Calculated properties

formula	space group	system	method	remark	result
tungsten silicide	I4/mmm	C11b structure, (110)[1-11] shear superimposed on a constant hydrostatic tensile stress of 2 GPa, other stress components relaxed, stress and strain relative to the hydrostatic state	r2SCAN meta-GGA	-	ρv² of the slowest elastic wave under 21% shear strain 35.5 GPa
carbon	Fd-3m	under uniaxial tension along [210], all other stress components relaxed	r2SCAN meta-GGA	-	effective elastic modulus of the slowest sound wave at tensile strain ε = 12.5% 285.3 GPa; effective elastic modulus of the slowest sound wave at tensile strain ε = 17.5% 127.3 GPa
Ir	Fm-3m	in uniaxial strain normal to (100), lateral lattice held	r2SCAN meta-GGA	-	effective elastic modulus of the slowest sound wave at tensile strain ε = 6% 152.7 GPa; effective elastic modulus of the slowest sound wave at tensile strain ε = 9% 134.0 GPa
lanthanum(III) oxide	P-3m1	A-type structure, in shear on (10-11) along [-12-10], other stresses relaxed	r2SCAN meta-GGA	the indices depend on the axes' setting, which may be turned 180° about c from the usual one	ρv² of the slowest elastic wave under 24.5% shear strain 5.4 GPa
copper	Fm-3m	compression ∥ [111], all other σ_ij = 0	r2SCAN meta-GGA	past the first instability in r2SCAN	stiffness of the softest long-wavelength acoustic mode at 14% compressive strain -6.5 GPa
titanium mononitride	Fm-3m	constant hydrostatic P = 8 GPa, tension ∥ [111], other σ_ij relaxed, σ and ε referenced to the state under P alone	r2SCAN meta-GGA	-	effective elastic modulus of the slowest sound wave at tensile strain ε = 15% 72.8 GPa; effective elastic modulus of the slowest sound wave at tensile strain ε = 17.5% 44.1 GPa
aluminium	Fm-3m	tensile axis [111], superimposed isotropic tension held at 2 GPa, remaining stresses relaxed, with the hydrostatically expanded crystal as the stress and strain reference	r2SCAN meta-GGA	-	effective elastic modulus of the slowest sound wave at tensile strain ε = 10% 17.3 GPa; effective elastic modulus of the slowest sound wave at tensile strain ε = 15% 9.4 GPa
tantalum mononitride	P-6m2	WC prototype, isotropic in-plane tensile strain in (11-20), out-of-plane dimension relaxed	r2SCAN meta-GGA	-	effective elastic constant of the slowest sound wave at a biaxial strain of 10% 41.3 GPa
zinc(II) oxide	P63mc	hexagonal wurtzite, tensile loading parallel to [2-1-10], cell otherwise free to deform	r2SCAN meta-GGA	-	effective elastic modulus of the slowest sound wave at tensile strain ε = 17.5% 5.9 GPa
aluminium oxide	R-3c	α-Al2O3 structure type, tensile axis ∥ [2-1-10], other σ_ij = 0	r2SCAN meta-GGA	-	effective elastic modulus of the slowest sound wave at tensile strain ε = 10% 55.5 GPa; effective elastic modulus of the slowest sound wave at tensile strain ε = 12.5% 26.4 GPa
Mo	Im-3m	in uniaxial strain normal to (110), lateral lattice held	r2SCAN meta-GGA	past the first instability in r2SCAN	effective elastic modulus of the slowest sound wave at tensile strain ε = 21% 10.6 GPa; effective elastic modulus of the slowest sound wave at tensile strain ε = 24% 7.6 GPa
palladium	Fm-3m	under (111)[1-10] shear, all other stress components relaxed	r2SCAN meta-GGA	a lower, probably false magnetic state was set aside	ρv² of the slowest elastic wave under 15.8% shear strain 7.0 GPa